## monoclinic ZrO₂, Fe(Zr) center, q = -1, 5 unpaired spins
r2SCAN meta-GGA results
shortest Fe–O distance around Fe (×2): 1.96 Å
stretching force constant between iron and each of its 2 nearest oxygen atoms: 4.1 eV/Å²
d(Fe–O) for the 3rd nearest O atom: 2.08 Å
Fe–O stretching force constant for the 3rd nearest O atom: 1.3 eV/Å²
Fe–O distance (4th nearest O atom): 2.16 Å
spring constant along the line from iron to the 4th closest oxygen atom: -0.8 eV/Å²